rev-vdW-DF2 gives the reaction Ti(N(CH3)2)2(NH)Cl* → Ti(N(CH3)2)2Cl* + NH* on N/Ti-terminated TiN(100) a Ti-N distance in the transition state (breaking bond) of 3.49 Å, a magnitude of the transition state's imaginary frequency (rigid slab) of 178 cm-1, a net Bader charge on the adsorbate in the transition state of -1.06 e and a zero-point correction to the forward barrier of -0.06 eV.

rev-vdW-DF2 predicts that the reaction Ti(N(CH3)2)* → Ti* + N(CH3)2* on Si/Ti-terminated C54-TiSi2(131) (axes a < b < c) has a Ti-N distance in the transition state (breaking bond) of 4.37 Å, a magnitude of the transition state's imaginary frequency (rigid slab) of 135 cm-1, a net Bader charge on the adsorbate in the transition state of 0.32 e and a zero-point correction to the forward barrier of -0.01 eV.